First-principles data

crystal & space group & case & method & result & experiment \\
\hline
wurtzite gallium(III) nitride & - & under uniaxial strain of -3% in the [0001] direction, other dimensions fixed & PBEsol & average nearest-neighbour interatomic distance 1.923 Å; minimum first-shell distance around Ga 1.923 Å; largest Ga–ligand distance in the first coordination shell 1.930 Å & - \\
Sc2GaN3 & Immm & on the lattice of Sc2InN3 & PBEsol & average nearest-neighbour interatomic distance 2.248 Å; average distance from the Ga site to its 6 nearest neighbors 2.251 Å & - \\
2H-MoSSe & P63mc & +2% biaxial strain in the (0001) plane, other dimensions held & rev-vdW-DF2 & average nearest-neighbour interatomic distance 2.471 Å; minimum first-shell distance around Se 2.549 Å; largest Se–ligand distance in the first coordination shell 2.549 Å & - \\
Ga₂CuCo & Fm-3m & cell parameters taken from CoCuAl₂ & PBEsol & average nearest-neighbour interatomic distance 2.500 Å; average distance from the Ga site to its 8 nearest neighbors 2.500 Å & - \\
MoC₂ & P6/mmm & cell parameters taken from MoB₂ & r2SCAN & average nearest-neighbour interatomic distance 1.965 Å; average distance from the C site to its 3 nearest neighbors 1.743 Å & - \\
β-MgPd3 & Pm-3m & on the lattice of TiPd3 & PBEsol & average nearest-neighbour interatomic distance 2.735 Å; average distance from the Mg site to its 12 nearest neighbors 2.735 Å & - \\
fluorite CdF2 & Fm-3m & on the lattice of CaF2 & PBEsol & average nearest-neighbour interatomic distance 2.349 Å; average distance from the Cd site to its 8 nearest neighbors 2.349 Å & - \\
GaAl2P2As & P3m1 & on the lattice of InAl2P2As & PBEsol & average nearest-neighbour interatomic distance 2.441 Å; average distance from the Ga site to its 4 nearest neighbors 2.464 Å & - \\
TlYS2 & R-3m & on the lattice of KYS2 & PBEsol & average nearest-neighbour interatomic distance 2.839 Å; average distance from the Tl site to its 6 nearest neighbors 3.162 Å & - \\
alpha-calcium & - & (111)-plane biaxial strain: +2%, cell clamped out of plane & PBEsol & average nearest-neighbour interatomic distance 3.884 Å; minimum first-shell distance around Ca 3.884 Å; largest Ca–ligand distance in the first coordination shell 3.935 Å & - \\
vanadium trialuminide & I4/mmm & cell parameters taken from NbAl₃ & PBEsol & average nearest-neighbour interatomic distance 2.703 Å; average distance from the V site to its 12 nearest neighbors 2.815 Å & - \\
cubic boron nitride & - & (111)-plane biaxial strain: +1%, cell clamped out of plane & PBEsol & average nearest-neighbour interatomic distance 1.563 Å; minimum first-shell distance around B 1.563 Å; largest B–ligand distance in the first coordination shell 1.576 Å & - \\
ZB gallium(III) arsenide & - & (001)-plane biaxial strain: +4.5%, cell clamped out of plane & PBEsol & average nearest-neighbour interatomic distance 2.526 Å; minimum first-shell distance around As 2.526 Å; largest As–ligand distance in the first coordination shell 2.526 Å & - \\
B2 CoGa & Pm-3m & on the lattice of CoAl & PBEsol & average nearest-neighbour interatomic distance 2.442 Å; average distance from the Ga site to its 8 nearest neighbors 2.442 Å & - \\
Cu₃Al & P-6m2 & cell parameters taken from NiCu₃ & PBEsol & average nearest-neighbour interatomic distance 2.490 Å; average distance from the Al site to its 12 nearest neighbors 2.507 Å & - \\
lanthanum gallate & R-3c & cell parameters taken from LaAlO₃ & r2SCAN & average nearest-neighbour interatomic distance 2.011 Å; average distance from the Ga site to its 6 nearest neighbors 1.917 Å & - \\
B1 scandium mononitride & - & under uniaxial strain of +2.4% in the [110] direction, other dimensions fixed & PBEsol & average nearest-neighbour interatomic distance 2.233 Å; minimum first-shell distance around N 2.233 Å; largest N–ligand distance in the first coordination shell 2.260 Å & - \\
3C-SiC & F-43m & +3.6% shear strain between [001] and [110] & PBEsol & average nearest-neighbour interatomic distance 1.869 Å; minimum first-shell distance around Si 1.869 Å; largest Si–ligand distance in the first coordination shell 1.907 Å & - \\
YPd2Pb & Fm-3m & on the lattice of YPd2Sn & PBEsol & average nearest-neighbour interatomic distance 2.898 Å; average distance from the Pb site to its 8 nearest neighbors 2.898 Å & - \\
zinc-blende AlP & F-43m & +1.5% shear strain between [001] and [110] & PBEsol & average nearest-neighbour interatomic distance 2.365 Å; minimum first-shell distance around P 2.365 Å; largest P–ligand distance in the first coordination shell 2.378 Å & - \\
half-Heusler ScNiSb & F-43m & +2.25% biaxial strain in the (001) plane, other dimensions held & PBEsol & average nearest-neighbour interatomic distance 2.653 Å; minimum first-shell distance around Ni 2.653 Å; largest Ni–ligand distance in the first coordination shell 2.653 Å & - \\
sphalerite-type cadmium selenide & - & under uniaxial strain of -2.4% in the [001] direction, other dimensions fixed & PBEsol & average nearest-neighbour interatomic distance 2.616 Å; minimum first-shell distance around Se 2.616 Å; largest Se–ligand distance in the first coordination shell 2.616 Å & - \\
cubic BAs & F-43m & - & PBEsol & average nearest-neighbour interatomic distance 2.070 Å; a-axis length 4.780 Å; average distance from the B site to its 4 nearest neighbors 2.070 Å & a = 4.776 Å (zincblende, 298 K) \\
TiTaCN & P4/mmm & on the lattice of TiHfCN & PBEsol & average nearest-neighbour interatomic distance 2.200 Å; average distance from the Ta site to its 6 nearest neighbors 2.208 Å & - \\
AlRhRuMo & P4mm & cell parameters taken from NbRuRhAl & r2SCAN & average nearest-neighbour interatomic distance 2.622 Å; average distance from the Mo site to its 14 nearest neighbors 2.882 Å & - \\
NbTiCN & P3m1 & on the lattice of NbWCN & PBEsol & average nearest-neighbour interatomic distance 2.195 Å; average distance from the Ti site to its 6 nearest neighbors 2.187 Å & - \\
Cu₂MgGe & Fm-3m & cell parameters taken from LiCu₂Ge & r2SCAN & average nearest-neighbour interatomic distance 2.525 Å; average distance from the Mg site to its 8 nearest neighbors 2.525 Å & - \\
BiNiMg & F-43m & cell parameters taken from MgNiSb & PBEsol & average nearest-neighbour interatomic distance 2.603 Å; average distance from the Bi site to its 4 nearest neighbors 2.603 Å & - \\
fluorite calcium fluoride & - & under uniaxial strain of +1.5% in the [001] direction, other dimensions fixed & PBEsol & average nearest-neighbour interatomic distance 2.362 Å; minimum first-shell distance around Ca 2.362 Å; largest Ca–ligand distance in the first coordination shell 2.362 Å & - \\
rhombohedral Al4C3 & R-3m & +2.25% uniaxial strain along [0001], other dimensions held & PBEsol & average nearest-neighbour interatomic distance 1.987 Å; minimum first-shell distance around Al 1.952 Å; largest Al–ligand distance in the first coordination shell 2.222 Å & - \\
VTaN₂ & Pmm2 & cell parameters taken from TaNbN₂ & r2SCAN & average nearest-neighbour interatomic distance 2.222 Å; average distance from the V site to its 6 nearest neighbors 2.227 Å & - \\
SnAgAuIn & P3m1 & cell parameters taken from InAuPdSn & PBEsol & average nearest-neighbour interatomic distance 2.751 Å; average distance from the Ag site to its 8 nearest neighbors 2.779 Å & - \\